Computed values

At the r2SCAN+rVV10 level, Si(110), with one H on each top Si atom, after replacing 9.6 H per nm² by Cl (1.25 nm² cell) (remark: from a provisional projection) shows an ICOHP_avg,before of retained Si–Si back bonds for surface Si that ends up bonded to 1 added Cl of -5.56 eV and an average back-bond ICOHP to Si after surface modification (unbroken bonds, surface Si with 1 added Cl) of -5.60 eV.